{"compound": "Cu2Ag3", "space_group": "C2/m", "method": "PBEsol", "bulk modulus [GPa]": 133}
{"compound": "Ca6Si2SO", "space_group": "C2/m", "method": "MACE-MPA-0 (machine-learned potential)", "bulk modulus [GPa]": 46}